- MgCdZnO3 (P3m1): MACE-MPA-0+D3(BJ) (machine-learned potential) incompressibility 111 GPa
- B2AlN3 (I-4m2): MACE-MPA-0 (machine-learned potential) incompressibility 283 GPa